According to rev-vdW-DF2, an ordered monolayer of the phosphonic acid C4H11O3P (R-PO(OH)2 → RPO3* + H2, R = butyl) on Cu(100) (clean surface) (3.94 molecules per square nanometre, with 1 in the computational cell) (remark: this kind of calculation missed its lab check) has a monolayer thickness d between the uppermost atoms of the uncoated substrate and of the molecules, neglecting H of 6.4 Å.